Calculated properties

| compound | symmetry | system | method | remark | result |
|---|---|---|---|---|---|
| fluorinated monoclinic HfO2(001), with 7.6 bridging F per nm² | - | recoil ejection of F from the surface, kick along the outward normal to the F atom, which has 2 F-Hf bonds to the surface and is outermost, 1.06 nm² cell at 0 K | r2SCAN | not checked against measurements | frozen-atom removal energy (to take neutral F far away with every atom frozen) 7.33 eV |
| CoSi<sub>2</sub> | Fm-3m, #225 | self-supporting film (orientation (111), thickness 3.07 nm), 30 atomic layers, both faces Si-terminated and cut 0.77 Å above the next Co layer, with 8.2 F atoms/nm² adsorbed in an ordered layer on the top face | RPBE on rescaled r²SCAN geometries | this method missed its lab check on elements' work functions | work function (mean of the top and bottom faces) 5.73 eV |
| pseudomorphic iridium on copper (100) | - | - | rev-vdW-DF2 | the same calculation in r2SCAN+rVV10 missed its lab check on wetting | energy per atom to add monolayer 1 from the unstrained bulk metal (negative if it wets) 0.80 eV; energy per atom to add monolayer 2 from the unstrained bulk metal 0.36 eV; energy per atom to add monolayer 3 from the unstrained bulk metal 0.27 eV; change in surface energy from the first monolayer, against the bulk metal 1.97 J/m²; binding energy per atom of the first monolayer against free atoms (positive if bound) 6.91 eV; energy per atom to bury the first monolayer under the substrate's top layer -0.21 eV |
| heavily antimony-doped β-Ga<sub>2</sub>O<sub>3</sub> (C2/m) with dopants occupying 8.33% of the gallium sites (3.2×10²¹ atoms/cm³) | - | periodic array of neutral dopants, site beside 6 O, at the undoped r2SCAN lattice, a competing form, moved to the site beside 4 O, site symmetry 1 | r2SCAN | not checked against measurements | energy relative to the preferred form with site symmetry m 0.45 eV; mean nearest-neighbor distance of Sb 2.063 Å; shortest nearest-neighbor distance of Sb 1.996 Å; longest nearest-neighbor distance of Sb 2.165 Å; displacement of Sb from the lattice site 0.36 Å |
| SiN(CH3)2 adsorbed on Si-terminated IrSi(011) (axes b < a < c) | - | - | rev-vdW-DF2 | - | shortest bond from adsorbate N to surface Si 1.88 Å; shortest bond from adsorbate Si to surface Ir 2.36 Å; shortest bond from adsorbate Si to surface Si 2.88 Å; longest C-N bond length within the adsorbate 1.49 Å; N-Si bond length within the adsorbate 2.06 Å |
| reaction of adsorbed Al(CH<sub>3</sub>)<sub>3</sub>Cl with adsorbed MoCl<sub>3</sub> to form adsorbed Al(CH<sub>3</sub>)<sub>2</sub>Cl and Mo(CH<sub>3</sub>)Cl<sub>3</sub> on Mo(110) | - | - | optB88-vdW//rev-vdW-DF2 | this method puts whole depositions too far uphill; a pose with a barely broken bond is lower; a bond is so stretched that an adsorbate may be little more than its pieces | reaction energy (each species adsorbed separately) -1.34 eV |
| atomic H adsorbed on Si0.5Ge0.5(100), with OH on each dimer's Si and H on its Ge, on alternate sides of the row | - | coverage 0.82 per nm² | r²SCAN+rVV10 in VASP | not checked against measurements; one random arrangement of the alloy; a bond of the surface opens | adsorption energy (negative if bound) -1.53 eV; adsorption energy (against half a free H2 molecule) 0.80 eV |
| gas-phase reaction MoOF4 + SiH3NHSiH3 → MoO(N(SiH3)2)F3 + HF | - | second reactant: a molecular model of an imide bridge; surface modeled: silicon nitride | ωB97M-V//ωB97X-D3(BJ) (ωB97X-V for some structures) | not checked against measurements | activation enthalpy at 298 K (from separated reactants, singlet path) 38.3 kJ/mol |
| bare W(110) | - | reaction Ru(EtCp)2 → Ru(EtCp)* + EtCp* (Ru(EtCp)2 = bis(ethylcyclopentadienyl)ruthenium) at a full inhibitor layer of pyridine (bound by pyridine → C5H4N* + ½ H2; 4.7 per nm²), less one molecule per cell,, 1.48 nm² cell | optB88-vdW//r²SCAN+rVV10 | not checked against measurements; a spectator ligand has slipped on or left its metal; from a constrained structure, not a true saddle; the inhibitors move aside, over an unknown barrier; the true top may be higher | transition-state energy (relative to the separated reactants) 2.04 eV; activation barrier (from the adsorbed state) 3.20 eV; shift of the transition-state energy by the inhibitor (inhibited less uninhibited surface, each at its best site) 4.80 eV |
| bare α-Al2O3(0001) | - | surface Al atom (bonded to 3 O, and to N of the adsorbate; 0.5 Å above the adsorbate-free surface's top heavy atom) beside intact adsorbed SiH2(NHtBu)2, coverage 0.73 per nm² | PBEsol ΔSCF on r²SCAN+rVV10 geometries | its lab check passed, but had no case like this; partly dissociated, with a bond stretched by over 18%; its calibration, in a metal, may not carry over; a bond of the surface opens | core-level Al 2p3/2 binding energy (from the vacuum level of the adsorbate-free surface, calibrated to one measured line) 78.29 eV |
| β-Ga<sub>2</sub>O<sub>3</sub> | C2/m, #12 | Ge substituting for Ga adjacent to an O self-interstitial, charge -1, on the Ga site with 4 O at 1.84 to 1.87 Å, atom: Ga with 5 O at 1.87 to 1.95 Å, 1.9 Å from the defect | r2SCAN | - | Bader charge of Ga (ground state) 1.95 e; change in the Bader charge of Ga (from the perfect crystal) 0.04 e |
| AlN | P63mc | ordered alloy with C on 1 of 8 Al sites, wurtzite structure, neutral Al7CN8 cell of symmetry P3m1 | r2SCAN | - | mean lattice constant a (of the host's cell) 3.063 Å; mean lattice constant c (of the host's cell) 4.764 Å; volume change per C atom (from the pure host) -11.3 Å³ |
| melt-quenched amorphous InGaZnO<sub>4</sub> (quench rate 3 K/ps) | - | O atom (bonded to 2 In, 1 Ga and 1 Zn; 3.91 Å from the defect) at an O vacancy (charge 0; the missing O was bonded to 1 In, 1 Ga and 2 Zn; nearest metals Zn at 1.4 Å, Zn at 1.7 Å, In at 2.3 Å, Ga at 2.7 Å and Ga at 3.1 Å) | r2SCAN | such values missed their lab check; a learned potential made the glass; includes a lasting rearrangement of the glass | quadrupole coupling C_Q of ¹⁷O -1.79 MHz; field-gradient asymmetry η 0.17 |
| reaction AlI* + H* → Al* + HI* on Al/Ir-terminated IrAl(110) | - | - | rev-vdW-DF2 | this method puts whole depositions too far uphill | reaction energy (each species adsorbed separately) 2.03 eV |
| 4H-SiC | - | N substituting for C adjacent to an O interstitial, 4H polytype, charge +1, Cs symmetry, local vibrational mode: the highest of 2, an asymmetric C-O-Si stretch | HSE06 at r²SCAN's lattice | - | harmonic wavenumber 1297 cm-1 |
| dissociation of adsorbed SiFI<sub>2</sub> into SiFI* and I* on Si-terminated C54 TiSi<sub>2</sub>(111) | - | - | r²SCAN+rVV10//rev-vdW-DF2 | the same calculation in rev-vdW-DF2 missed its lab check | activation barrier from the adsorbed reactant 0.08 eV |
| dissociation of WFCl<sub>5</sub> into WCl<sub>5</sub> and F in the gas phase | - | - | r²SCAN-D4//ωB97X-D3(BJ) | not checked against measurements | bond dissociation energy at 0 K 4.15 eV |
| (701)/[010] symmetric tilt GB of β-Sn | - | - | r2SCAN | r2SCAN puts another bulk phase lower; may depend on the cell's size; the boundary is a wide layer | radius of the largest interstitial hole, to the nearest nucleus 2.53 Å |
| a-InGaZnO (In:Ga:Zn = 1:1:2) | - | O atom (bonded to 1 In, 1 Ga and 1 Zn; 3.13 Å from the defect) at an O vacancy (charge 0; the missing O was bonded to 1 Ga and 2 Zn; nearest metals Ga at 1.5 Å, Zn at 1.6 Å, Zn at 1.7 Å, Zn at 3.2 Å and Ga at 3.3 Å) | HSE06 on r²SCAN geometries | such values missed their lab check; a learned potential made the glass | quadrupole coupling C_Q of ¹⁷O 5.92 MHz |
| a-In-Ga-Zn-O (In:Ga:Zn = 2:1:2) containing an H_i defect | - | 161-atom sample no. 1 | HISS + transition-state theory with r²SCAN prefactors | a learned potential made the glass; the activation energy is too high, to judge by measurements | activation energy of the defect's diffusivity (charge +1, 100 to 400 °C) 1.14 eV; log10 of the diffusivity's Arrhenius prefactor in cm²/s (charge +1, 100 to 400 °C) -1.2 |
| gas-phase reaction Ti(C5Me5)Br3 → Ti(C5Me5)Br2 + Br | - | - | PBE0-D3(BJ) | - | Ti-Br distance to the leaving ligand in the reactant 2.378 Å; total Wiberg-Mayer bond order to the leaving ligand 0.95; relaxed force constant of the bond that breaks 171 N/m; Bader charge on the leaving ligand in the reactant -0.55 e; electronic dissociation energy to unrelaxed fragments 355 kJ/mol |
| CH<sub>3</sub>OH* → CH<sub>2</sub>OH* + H* on Rh(111) precovered with 6.0 Cl/nm² | - | 1.01 nm² cell | r²SCAN+rVV10//rev-vdW-DF2 | not checked against measurements; the slab's lower magnetic state isn't used | reaction energy (each species adsorbed separately) 0.15 eV |
| wurtzite GaN | P6<sub>3</sub>mc, #186 | Cu substituting for Ga, net spin 1 μB at charge -1 and 0 μB at charge -2 | HSE06 | such barriers missed their lab check, and real ones can be far lower | classical capture barrier from the configuration-coordinate curves (electron capture at charge -1) 0.01 eV; Marcus capture barrier (electron capture at charge -1) 0.02 eV |
| 5-atom Ta nanocluster on the CH<sub>3</sub>-capped Si(111) surface, one CH<sub>3</sub> per top Si atom | - | - | r²SCAN+rVV10 | this method missed its lab check; reactions weren't searched for, so a lower one may exist | energy of a form that breaks surface bonds, relative to the lowest intact form -2.56 eV |